First-principles data

Hf₂Nb₂CN₃ in P4/mmm, neutral Hf_Nb, simulation box of 32 atoms by HSE03 => electronic DOS in a window of about ±0.4 eV centered on the Fermi energy 0.342 states/eV per atom
famatinite-type Cu₃AsSe₄ by OFR2 => electronic DOS in a window of about ±0.4 eV centered on the Fermi energy 0.395 states/eV per atom
SrGaAlS₄(100) in P4/nbm, 11.0-Å-thick slab by TM => calculated VBM–CBM gap 3.04 eV
TiMo₅Al₂ in R3̄m, neutral V_Mo (next to 4 Al, 9 Mo and 1 Ti), simulation box of 32 atoms by r²SCAN+SOC => electronic DOS in a window of about ±0.4 eV centered on the Fermi energy 0.774 states/eV per atom
Ni₅S₅O₃ in Cm by HSE12s (remark: doubtful: it includes the strain energy of another functional's geometry) => mixing enthalpy with respect to C2/m Ni₅O₈ and C2/m Ni₅S₈ 311.4 meV per atom
β-Nb2C in P-31m, (11-20) surface, 5.4 Å film by GGA-PBEsol => surface formation energy 3.49 J/m^2
La4MnOSe6 in P63mc, Sb substituting for Se (5-fold site), 1 in 12 by r²SCAN => total spin moment per cell 9 μ_B, largest atomic spin magnetic moment 4.339 μ_B
WMoS2Te2 in P2/m by rVV10 (remark: doubtful: the gap is so narrow that the bands may be inverted) => hole eff. mass (directional harmonic avg.) 0.773 m_0
NbPd2Al in P4/mmm, Ge substituting for Al, 1 in 8 by MACE-MPA-0 (machine-learned potential) => substitutional energy 1.31 eV
Ti₃NbAl₂N₂ in P3m1, Mn_Ti (site 1 of 3), site fraction 1/12 by N12 => electronic DOS in a window of about ±0.4 eV centered on the Fermi energy 0.498 states/eV per atom, spin polarization P close to the Fermi level 2.70 %, largest atomic spin magnetic moment 2.361 μ_B
AuAlS₂(001) in C2/c, 14.6-Å-thick slab by HSE => calculated VBM–CBM gap 2.23 eV
Fe₃Co₂Ni₃(110) in P4mm, 5.2-Å-thick slab by r²SCAN => net magnetization 1.91 Bohr magnetons per atom
InAl₂PSb₂ in P3m1 by DFT-LDA => incompressibility 59 GPa
černýite (CCdTS), Hg_Cd, site fraction 1/4 by HSE (remark: doubtful: it includes the strain energy of another functional's geometry) => substitutional energy 1.05 eV
TaCu₂Zn₃(110) in P4/mmm, 6.0-Å-thick slab by HSEsol+SOC => electronic DOS in a window of about ±0.2 eV centered on the Fermi energy 0.475 states/eV per atom
Hf₄CN(110) in I4₁md, 10.7-Å-thick slab by vdW-DF2 (remark: doubtful: it includes the strain energy of another functional's geometry) => surface formation energy 1.99 J/m^2